Computed values

ZnInGaO4 (R3m), W_Ga defect, ordered model, charge +3, no free-carrier scattering, 1e20 defects/cm³ / HSE06 (partly with r2SCAN force constants) + T-matrix and Boltzmann transport (remark: the same calculation in r2SCAN missed its lab check on dopants that give free carriers; the defect's scattering is probably a little low; the real, disordered material conducts heat much less well) / defect contribution to the mean phonon scattering rate at 2 THz 26 ns⁻¹
monoclinic HfO2 (P21/c), B on Hf's site, charge +3, B relaxed off the site, like an interstitial beside a vacancy, no free-carrier scattering, 1e20 defects/cm³ / r2SCAN + T-matrix and Boltzmann transport (remark: this method missed its lab check on dopants that give free carriers; the defect's scattering is probably a little low; the host's anharmonic force constants fit less well than usual) / defect contribution to the mean phonon scattering rate at 1.5 THz 15 ns⁻¹ / defect contribution to the mean phonon scattering rate at 2 THz 48 ns⁻¹ / defect contribution to the mean phonon scattering rate at 3 THz 130 ns⁻¹ / defect contribution to the mean phonon scattering rate at 4 THz 130 ns⁻¹ / defect contribution to the mean phonon scattering rate at 6 THz 150 ns⁻¹ / defect contribution to the mean phonon scattering rate at 8 THz 190 ns⁻¹